First-principles data

Within PBEsol, a sheet of MgI2 (+1.6% uniaxial strain in its plane, at right angles to a shortest lattice vector, other dimensions held) is found to have a wavenumber of the lowest-lying optical phonon at the Brillouin zone centre (negative if imaginary) of 61.61 1/cm.
tetragonal In$_2$Sc$_3$N$_5$ (I4/mmm) was studied in r2SCAN, where its wavenumber of the lowest-lying optical phonon at the Brillouin zone centre (negative if imaginary) equals 99.68 1/cm.
Within EAM (force field), trigonal Fe$_2$Pd (P$\bar{3}$m1) is found to have a wavenumber of the lowest-lying optical phonon at the Brillouin zone centre (negative if imaginary) of 83.03 1/cm.
Within PBE, tetragonal TaSi$_2$ (I4/mmm) (on the lattice of WSi2) (remark: doubtful: differences from other cells or methods may come from unequal k-meshes, smearings or other settings) is found to have a wavenumber of the lowest-lying optical phonon at the Brillouin zone centre (negative if imaginary) of 294.4 1/cm.
Within PBE, a 2D slab of NbSe$_2$ is found to have a wavenumber of the lowest-lying optical phonon at the Brillouin zone centre (negative if imaginary) of 124.7 1/cm.
Within PET-MAD-S 1.6 (machine-learned potential), hexagonal TiBaO$_3$ (P6$_3$/mmc) (-1% uniaxial strain along [1-100]) is found to have a wavenumber of the lowest-lying optical phonon at the Brillouin zone centre (negative if imaginary) of -123.3 1/cm.
Within PBE+D3(BJ), orthorhombic SnGe (Pmma) (+2.25% shear strain between [100] and [010]) is found to have a wavenumber of the lowest-lying optical phonon at the Brillouin zone centre (negative if imaginary) of 44.62 1/cm.
Within PBEsol, delta-HAlO$_2$ (Pnnm) is found to have a wavenumber of the lowest-lying optical phonon at the Brillouin zone centre (negative if imaginary) of -267.0 1/cm and an average ε$_∞$ of 3.260.
Within PBE, rhombohedral GeSi$_3$ (R3m) is found to have a wavenumber of the lowest-lying optical phonon at the Brillouin zone centre (negative if imaginary) of 95.68 1/cm.
InScAl2N4 (P3m1) was studied in PBE, where its wavenumber of the lowest-lying optical phonon at the Brillouin zone centre (negative if imaginary) equals 84.94 1/cm and its average ε$_∞$ equals 5.861.
Within PBE, tetragonal PdRh (P4/mmm) (-1.2% uniaxial strain along [110]) is found to have a wavenumber of the lowest-lying optical phonon at the Brillouin zone centre (negative if imaginary) of 160.2 1/cm.
trigonal Cd$_2$CaAs$_2$ (P$\bar{3}$m1) (+3% biaxial strain in the (0001) plane, other dimensions held) was studied in WC, where its wavenumber of the lowest-lying optical phonon at the Brillouin zone centre (negative if imaginary) equals 62.52 1/cm.
Within optB88-vdW, NbP (I41md) (at 6 GPa) is found to have a wavenumber of the lowest-lying optical phonon at the Brillouin zone centre (negative if imaginary) of 181.6 1/cm.
Within PET-OMat-S (machine-learned potential), a 2D slab of NiI$_2$ (remark: not the ground state) is found to have a wavenumber of the lowest-lying optical phonon at the Brillouin zone centre (negative if imaginary) of 68.20 1/cm.
Within PET-OMat-S (machine-learned potential), orthorhombic CoMoSiGe (Pmm2) is found to have a wavenumber of the lowest-lying optical phonon at the Brillouin zone centre (negative if imaginary) of 48.65 1/cm.
orthorhombic In$_2$ScYN$_4$ (Pmm2) was studied in PBE, where its wavenumber of the lowest-lying optical phonon at the Brillouin zone centre (negative if imaginary) equals 89.18 1/cm, its average ε$_∞$ equals 9.523 and its isotropically averaged refractive index n(λ → ∞) equals 3.086.
orthorhombic Cd$_2$Mg$_2$S$_3$Se (Cmmm) (-2% biaxial strain in the (010) plane) was studied in PBEsol+D3(BJ), where its wavenumber of the lowest-lying optical phonon at the Brillouin zone centre (negative if imaginary) equals 46.69 1/cm.
AlB2-type TiB2 (P6/mmm) (at 8 GPa) was studied in PBEsol, where its wavenumber of the lowest-lying optical phonon at the Brillouin zone centre (negative if imaginary) equals 547.2 1/cm.
Within PET-MAD-S 1.6 (machine-learned potential), FeSi-type RuSi (P2$_1$3) is found to have a wavenumber of the lowest-lying optical phonon at the Brillouin zone centre (negative if imaginary) of 137.3 1/cm.
tetragonal Ti$_2$SrBaO$_6$ (P4mm) (+2.4% uniaxial strain along [100], other dimensions held) was studied in PET-OMAD-S (machine-learned potential), where its wavenumber of the lowest-lying optical phonon at the Brillouin zone centre (negative if imaginary) equals -209.3 1/cm.
Within PBEsol, Heusler LiAg2In (Fm-3m) is found to have a wavenumber of the lowest-lying optical phonon at the Brillouin zone centre (negative if imaginary) of 92.54 1/cm.
LuAu2In (Fm-3m) was studied in PET-OMAD-S (machine-learned potential), where its wavenumber of the lowest-lying optical phonon at the Brillouin zone centre (negative if imaginary) equals 70.03 1/cm.
cubic WS$_3$ (Pm$\bar{3}$m) (+1.5% biaxial strain in the (001) plane) was studied in GFN1-xTB (tight binding), where its wavenumber of the lowest-lying optical phonon at the Brillouin zone centre (negative if imaginary) equals -38.24 1/cm.
AgAlAs2P2 (C2) (at 1.5 GPa) was studied in PBEsol, where its wavenumber of the lowest-lying optical phonon at the Brillouin zone centre (negative if imaginary) equals 41.13 1/cm.